compound	system	theory	remark	height above the adsorbate-free surface's top heavy atom [Å]
bare monoclinic ZrO2(-111)	Cl atom (in Cl5W; bonded to W; Cl-W 2.31 Å) of reacted WCl6 (split into Cl5W (on O and Zr) and Cl (on Zr)), coverage 0.75 per nm²	r²SCAN+rVV10	other products may be lower	4.2
clean p(2×2)-reconstructed Si0.5Ge0.5(100) surface with asymmetric dimers	Cl atom (in Cl5Si2; bonded to Si; Cl-Si 2.10 Å) of reacted Si2Cl6 (split into Cl5Si2 (on Ge) and Cl (on Si)), θ = 0.82 nm⁻²	r²SCAN+rVV10	one random arrangement of the alloy; other products may be lower	1.5
hydroxylated monoclinic HfO2(-111) surface (2.3 terminal OH/nm², 2.3 bridging OH/nm²)	C atom (in C12H30N4W; bonded to N and 3 C; C-N 1.44 Å, C-C 1.53 to 1.54 Å) of reacted W(NtBu)2(NMe2)2 (turned into C12H31N4OW (with OH from the slab, on Hf and O)), θ = 0.57 nm⁻²	r²SCAN+rVV10	other products may be lower	4.0
β-Si3N4 (0001) surface without adsorbates	F atom (in F2S; bonded to S; F-S 1.54 Å) of reacted SF6 (split into F2S (on N) and 4 × F (on Si)), θ = 0.67 nm⁻²	r²SCAN+rVV10	the surface is metastable, as it has a lower form; other products may be lower	2.2
clean GaN(10-10) slab	F atom (in F3S; bonded to S; F-S 1.67 Å) of reacted SF6 (split into F3S (on N), F (on N) and 2 × F (on Ga)), θ = 1.01 nm⁻²	r²SCAN+rVV10	other products may be lower	3.5
bare NiSi(010), in the setting Pnma, whose b is the shortest axis	O atom (bonded to C; O-C 1.19 Å; one of 2 alike) of intact adsorbed dicobalt hexacarbonyl tert-butylacetylene, coverage 0.44 per nm²	r²SCAN+rVV10	the thin slab distorts; the surface is metastable, as it has a lower form; partly dissociated, with a bond stretched by over 18%; a bond of the surface opens	2.7
fluorinated anatase TiO2(101), with 5.2 terminal F and 5.2 bridging F per nm²	Mo atom (in Cl2MoO2; bonded to 2 O and 2 Cl, and to 2 F of the surface) of reacted MoO2Cl2 (turned into Cl2FMoO2 (with F from the slab, on F and Ti)), coverage 0.86 per nm²	r²SCAN+rVV10	other products may be lower	1.0
Si(100)-(2×1):F with F–Si–Si–F dimers	Cl atom (bonded to Ta; Cl-Ta 2.37 Å; one of 4 alike) of intact adsorbed TaCl5, θ = 0.85 nm⁻²	r²SCAN+rVV10	-	0.1
O-covered Ir(111) (0.25 ML, fcc sites, 2×2)	F atom (bonded to S; F-S 1.65 Å; one of 2 alike) of intact adsorbed SF4, θ = 0.98 nm⁻²	r²SCAN+rVV10	at best metastable, as a reacted form is lower	1.5
clean hexagonal La2O3(0001)	F atom (in F4S; bonded to S, and to La of the surface; F-S 1.85 Å, F-surface La 2.73 Å) of reacted SF6 (split into F4S (on La) and 2 × F (on La)), θ = 0.83 nm⁻²	r²SCAN+rVV10	other products may be lower	1.5
α-cristobalite SiO2 (101) with silanol number αOH = 4.9 nm⁻² (single silanols)	O atom (in C4FeO4; bonded to C; O-C 1.15 Å; one of 2 alike) of the adsorbed product of the step Fe(CO)5 → Fe(CO)4* + CO, θ = 0.61 nm⁻²	r²SCAN+rVV10	the product may have lower forms	4.1
clean α-Al2O3(0001)	F atom (bonded to Al of the surface; F-surface Al 1.66 Å) of the adsorbed product of the step WF5* → WF4* + F* (earlier: WF6 dissociates at its bond to F), θ = 0.73 nm⁻²	r²SCAN+rVV10	the product may have lower forms	2.2
bare Cu(111) slab	N atom (bonded to 2 C and Zr; N-C 1.44 to 1.45 Å, N-Zr 2.05 Å) of intact adsorbed Zr(NMe2)4, θ = 0.67 nm⁻²	r²SCAN+rVV10	-	3.0